| formula | space group | method | d_NN(H–Se) [angstrom] | d_NN(Ag–Se) [angstrom] |
|---|---|---|---|---|
| AgSeH | Ama2 | DFT-r2SCAN | 1.47 | 2.66 |